Simulation summary

1. amorphous ternary oxide containing indium and zinc in a mole ratio of 2 to 1, O atom (bonded to 2 In and 2 Zn; 2.77 Å from the defect) at interstitial H (charge -1; as H on metal; nearest metals Zn at 1.6 Å, Zn at 1.7 Å, In at 2.9 Å, In at 3.3 Å and Zn at 3.6 Å): r2SCAN meta-GGA (remark: such values missed their lab check; a learned potential made the glass; usually not the lowest form at this charge; includes a lasting rearrangement of the glass) ¹⁷O quadrupole coupling constant (C_Q) -1.86 MHz, asymmetry parameter of the nuclear quadrupole interaction 0.60
2. the reaction HCHO* → CH2* + O* on Ru(0001) precovered with 2.9 PF3 per nm², 1.02 nm² cell: optB88-vdW//rev-vdW-DF2 (remark: not checked against measurements) energy of reaction with all species adsorbed separately -0.95 eV
3. bare (010) β-Ga2O3, surface Ga atom (bonded to 3 O, and to Cl of the adsorbate; level with the adsorbate-free surface's top heavy atom; one of 2 alike) beside intact adsorbed HfCl4, coverage 0.73 per nm²: PBEsol ΔSCF on r2SCAN+rVV10 geometries (remark: its lab check passed, but had no case like this; the surface is metastable, as it has a lower form; its calibration, in a metal, may not carry over; at best metastable, as a reacted form is lower; a bond of the surface opens) Ga 2p3/2 binding energy (referenced to the vacuum level of the adsorbate-free surface, calibrated to one measured line) 1123.60 eV
4. an extra Mn atom in amorphous HfSiO4, charge +2, mean over cells' lowest sites: r2SCAN meta-GGA (remark: this method missed its lab check; a learned potential made the glass) nearest-neighbor distance of Mn 2.07 Å
5. c-BN, gold replacing boron, with the pure elements as reservoirs: HSE06 hybrid DFT (remark: not converged with the cell's size; not checked against measurements) charge-state -2 formation energy (E_F at the VB maximum) 21.25 eV
6. hydroxylated (101) face of α-cristobalite SiO2 with 4.9 OH nm⁻² present as single silanols, band of the O-H stretch of OH bonded to Y (one mode per cell) at the reacting site before the step Y-O-H* + HfCl4 → Y-O-HfCl3* + HCl (earlier: YCp3 binds at O-H and loses Cp as CpH, then H2O replaces the grafted group's Cp with OH, releasing CpH (twice)), 1.6 nm² cell: DFT (PBEsol) (remark: such values missed their lab check in r2SCAN+rVV10; one OH had gained or lost an atom beforehand, which the equation doesn't show) harmonic frequency 3822 1/cm
7. free-standing 6-cation-layer (01-11) slab of hexagonal P-3m1 La2O3, indexed on a 3.9 × 3.9 × 6.1 Å cell, 2×1 cell, with 8 H2O taken up on each face per 55 Å² cell: one-shot HSE06 on r2SCAN+rVV10 orbitals and geometries (remark: this method missed its lab check; some molecules are loosely bound and turn easily; sensitive to the arrangement of H; the k-mesh can miss a band edge) ionization energy (IE) from the bulk VBM to the mean vacuum level of the two faces 5.88 eV
8. amorphous Ga-Zn oxide (Ga:Zn = 5:1), Ga atom (bonded to 4 O at 1.80 to 1.87 Å) (the higher in coupling of 2 such), defect-free, quenched sample 3: HSE06 on r2SCAN geometries (remark: such values missed their lab check; a learned potential made the glass) C_Q(⁷¹Ga) 19.4 MHz
9. 4H-SiC, boron-beryllium pair (B_Si–Be_Si), 4H polytype, charge 0, spin 1/2, on the hexagonal site of Si and the hexagonal site of Si, about C1 symmetry, nucleus: Si with 4 C at 1.86 to 1.93 Å, 1.86 Å from the atom with the most spin: r2SCAN on HSE06 geometries (remark: the cell is far too small for this state; the isotropic part lacks core polarization) isotropic part of the ²⁹Si hyperfine tensor 8.33 MHz, b(²⁹Si) (A∥ = a + 2b) -0.70 MHz
10. HfO2:Lu (Pca2₁, 6.25% cation-site substitution, 1.56% of O sites vacant for charge balance), (001) film at -2% biaxial strain, one quasi-random Hf30Lu2O63 cell, uniform polarization reversal through the tetragonal structure: r2SCAN+rVV10 mean anion displacement relative to the cations 0.564 Å, path-averaged dynamical charge of the anion -2.02 e
11. bare Mo(110), band of the rock of CH2 bonded to two Mo and O (mixed with the twist of CH2 bonded to two Mo and O; one mode per cell) at the reacting site after the step OMe* → H2C=O* + H* (earlier: OMe is adsorbed alone), 1.1 nm² cell: r2SCAN+rVV10 (remark: such values missed their lab check in r2SCAN+rVV10; the product may have lower forms) harmonic frequency 549 1/cm, ω_harm (D in place of H) 395 1/cm
12. cubic SrTiO3, manganese replacing strontium: r2SCAN meta-GGA unpaired-spin count for q = +2 3, unpaired-spin count for q = +1 4, unpaired-spin count for q = 0 5, Mn site-projected magnetic moment inside the PAW augmentation sphere, defect charge +2 2.89 μB, Mn site-projected magnetic moment inside the PAW augmentation sphere, defect charge +1 3.71 μB, Mn site-projected magnetic moment inside the PAW augmentation sphere, defect charge 0 4.51 μB
13. diamond cubic Si in Fd-3m, Ge on Si's site next to interstitial Si, net spin 0 μB at charge +2 and 1 μB at charge +1: DD-r2SCAN (remark: one charge is never the lowest (negative U); other motions may carry the capture; the carrier changes its orbital on the way; such barriers missed their lab check, and real ones can be far lower) Marcus barrier for electron capture in charge state +2 0.04 eV
14. wurtzite AlN in P63mc, B on Al's site next to Y on Al's site, charge +1, Cs symmetry: RPBE at r2SCAN's lattice defect bond length d_B-N (shortest) 1.463 Å
15. reaction Ni(tmeda)Cl2* → Ni(CH3N(CH2)CH2CH2N(CH3)CH3)Cl2* + H* on Ni/Si-terminated NiSi(111) precovered with 5.2 Cl per nm², 1.54 nm² cell, tmeda: tetramethylethylenediamine: harmonic transition-state theory on optB88-vdW//rev-vdW-DF2 (remark: the same calculation in rev-vdW-DF2 missed its lab check on clean surfaces' barriers; the layer rearranges into a higher form than its reference, and a lower one may exist; the search may have missed a lower arrangement of the layer; may be too fast, as any rise to the separated fragments isn't counted) log10(k_1/s⁻¹), forward step, T = 200 °C -7.9, log10(k_1/s⁻¹), forward step, T = 300 °C -4.4, log10(k_1/s⁻¹), forward step, T = 400 °C -1.9, log10(s_r) at 300 °C, with s_r the reactive sticking coefficient without blocking by the layer -10.2
16. β-Si3N4(0001) surface terminated with 6.0 NH2 and 6.0 NH per nm², band of the wag of NH2 bonded to Hf and Si (the 3rd highest in wavenumber of 3 such; one mode per cell) at the reacting site after the step N-HfCl3* + N2H4 → N-HfCl2(NHNH2)* + HCl (earlier: HfCl4 binds at N-H and loses Cl as HCl), 1.5 nm² cell: DFT (PBEsol) (remark: not checked against measurements; the product may have lower forms; less sure, as it couples to atoms that were held) surface-normal component of the infrared intensity per cell 6.4 km/mol
17. SiO2/Si(110) interface, Si atom (bonded to 1 F at 1.57 Å and 3 O at 1.58 to 1.61 Å; bonded to the added F; 4.3 Å into the amorphous SiO2 from the interface) at a Si dangling bond (backed by three O) with added F (charge 0; 4.6 Å into the amorphous SiO2 from the interface) in a stack: HSE06 hybrid DFT (remark: one small model of the interface) ground-state Si partial charge from intrinsic atomic orbitals 1.92 e
18. unpassivated CoO(100) surface, reaction Co(Me2amd)* + H(Me2amd)(g) → Co(Me2amd)2* + H* (on O) (Me2amd = N,N'-dimethylacetamidinate) at a top Co atom (originally bonded to 5 O), 1.42 nm² cell: RPBE//r2SCAN+rVV10 (remark: not checked against measurements; a state may be metastable; crowded by its periodic images; includes a rearrangement of the surface) reaction energy of ligand uptake -0.32 eV
19. uncovered (0001) face of cobalt, surface Co atom (bonded to 9 Co, and to C of the adsorbate; level with the adsorbate-free surface's top heavy atom; one of 3 alike) beside the adsorbed product of the step AlMe3 → AlMe2* + Me*, coverage 1.19 per nm²: r2SCAN on r2SCAN+rVV10 geometries (remark: the product may have lower forms) ground-state QTAIM charge of Co 0.12 e, atoms-in-molecules (AIM) charge on Co with the core vacancy present and its charge counted -0.01 e, ground-state local spin moment of Co 1.82 μB, local spin moment of Co in the presence of the core hole 0.48 μB
20. zinc-blende GaAs, selenium-vacancy pair (Se_As–V_As), net spin 1 μB at charge -1 and 0 μB at charge -2, in a metastable form at charge -1: r2SCAN meta-GGA (remark: one charge is never the lowest (negative U); the same atoms are lower as another defect; it has rearranged away from the named sites; such values missed their lab check) ΔE_rel at q = -1, initial geometry q = -2 0.08 eV, HR factor, q = -1, starting at the q = -2 geometry 4.9, effective phonon energy ħΩ in charge state -1, along the -1/-2 configuration coordinate 14 meV, ΔE_rel at q = -2, initial geometry q = -1 0.10 eV, HR factor, q = -2, starting at the q = -1 geometry 5.6, effective phonon energy ħΩ in charge state -2, along the -1/-2 configuration coordinate 17 meV
21. Si vacancy with added H near the interface of pseudomorphic Si0.75Ge0.25 on Si(001), 3.4 Å into the Si0.75Ge0.25 from interface 1: HSE06 hybrid DFT (remark: one site in one model; a nearby site is lower; a lower state of another sort isn't counted; not checked against measurements) H binding energy (positive if bound) relative to interstitial H 8.3 Å into Si0.75Ge0.25, Fermi level at the Si0.75Ge0.25 VBM 1.77 eV
22. Al in Fm-3m, pair of substitutional cobalt (replacing aluminum) and interstitial nitrogen atoms, 108-site supercell, 4.30 Å apart, sharing 1 host neighbour, N beside 4 Al: r2SCAN meta-GGA Co magnetic moment 0.23 μB, N magnetic moment 0.00 μB
23. amorphous ternary oxide containing gallium and zinc in a mole ratio of 1 to 2, O atom (bonded to 1 Ga and 3 Zn; to 1 Ga and 2 Zn without the defect; 3.22 Å from the defect) at interstitial H (charge -1; as H on metal; nearest metals Zn at 1.6 Å, Zn at 2.0 Å, Zn at 2.4 Å, Ga at 2.5 Å and Ga at 2.9 Å): HSE06 on r2SCAN geometries (remark: such values missed their lab check; a learned potential made the glass; usually not the lowest form at this charge; includes a lasting rearrangement of the glass) ¹⁷O quadrupole coupling constant (C_Q) 3.75 MHz
24. HfZrO4 in Pc, F on O's site next to La on Hf's site, polar orthorhombic phase, Hf and Zr in alternate (001) planes, charge -1, spin 1/2, on the O site with 1 Hf and 2 Zr at a mean 2.11 Å, about C1 symmetry, nucleus: F with 2 Zr at 2.16 to 2.19 Å and 1 La at 2.44 Å, part of the defect, 2.16 Å from the atom with the most spin: HSE06 hybrid DFT (remark: in a test radical the isotropic part was over 25% off the all-electron value) ¹⁹F principal hyperfine coupling constant (smallest in magnitude) -8.66 MHz, principal value of A(¹⁹F) with the second-largest magnitude -10.5 MHz, principal value of A(¹⁹F) with the largest magnitude 11.2 MHz, core-polarisation correction to a_iso(¹⁹F) -1.71 MHz
25. cubic In2O3, nitrogen replacing oxygen, net spin 2 μB at charge +3 and 1 μB at charge +2: DD-r2SCAN (+2/+3) triple donor level above the valence band 1.79 eV, (+2/+3) triple donor level below the conduction band 1.73 eV
26. freestanding (001)-oriented monoclinic ZrO2 (P21/c) thin film with a thickness of 6 cation layers, 2×1 cell, bare, doped with 2 N for O and 1 O vacancy per 54 Å² cell, dopants in the outermost cation layer: r2SCAN+rVV10 (remark: this method missed its lab check; the doped film is only metastable with the dopants in the middle) dopant segregation energy with respect to the film centre (negative if favourable) -0.575 eV per N
27. amorphous WO3, reaction W-O + H2 → W-H + H-O of one molecule with one W-O bond, at one 1.69 Å bond picked as typical, with the attacked W bonded to 5 O, and the leaving O to 1 W, in the product: r2SCAN+rVV10 (remark: a learned potential made the glass; its cells are open ones, with large voids; reducing the cations instead may be far more favourable; the attacked bond doesn't fully break) distance of the departing oxygen atom from the attacked tungsten atom 1.86 Å, distance between the attacked W and the attacking H of the molecule 1.73 Å, distance d(H–H) between the molecule's attacking atom and the atom being transferred 2.33 Å, distance between the leaving O and the transferred H 0.97 Å
28. aqueous conversion of [Hf(C4H2O4)(OH)2(H2O)5] (dodecahedral, singlet, ligand bound by 1 carboxyl O) to [Hf(C4H2O4)(OH)2(H2O)3] (capped trigonal prismatic, singlet, ligand bound by 2 carboxyl O), balanced by liquid water; ligand, in any protonation state: maleate: LC-ωPBE-D3(BJ)/SMD//B3LYP-D4 with no outer waters (remark: not checked against measurements) standard Gibbs energy change at 25 °C -25.1 kJ mol⁻¹
29. the aqueous cleavage of the Si-O bond of SiF3-OAl(OH)2(H2O) (a cluster model of a silicate of Al) by water (helped by H3PO4), 3 further explicit waters, etchant at 1 mol/L, associative path: LC-ωPBE-D3(BJ)/SMD//B3LYP-D4 (remark: this method missed its lab check; the metal has fewer neighbors than in many solids, so may react far more easily than its film; the metal may hold too few waters; forms with a further bridge, which can be much lower, were left out) Gibbs free energy barrier at 25 °C (largest rise from the reactants or any preceding minimum) 47.1 kJ mol⁻¹, log10 of the Eyring rate constant per bond (s⁻¹) at 25 °C and 1 M etchant 4.5
30. wurtzite ZnO with 25% Na and 25% B on the cation sublattice, stress-free, one quasi-random Zn24Na12B12O48 cell: DFT-LDA (remark: not checked against measurements) kt2 (electromechanical coupling) 9.7 %
31. Rh(EtCp)(chd) adsorbed on Rh(211) precovered with 7.9 NH per nm², 1.78 nm² cell, chd: 1,3-cyclohexadiene: RPBE//rev-vdW-DF2 (remark: the same calculation in rev-vdW-DF2 missed its lab check on clean surfaces) E_ad (negative = bound) 0.82 eV
32. amorphous oxide with a metal composition of In:Ga:Zn = 1:3:6, Ga atom (bonded to 4 O; 3.70 Å from the defect) at an O vacancy holding two H (charge +2; as one H on metal and a hydroxyl; the missing O was bonded to 4 Zn; nearest metals Zn at 1.8 Å, Zn at 2.1 Å, Zn at 2.7 Å, Zn at 2.9 Å and Ga at 3.5 Å): HSE06 on r2SCAN geometries (remark: such values missed their lab check; a learned potential made the glass; the sign means little, as η is near 1) C_Q(⁷¹Ga) 11.4 MHz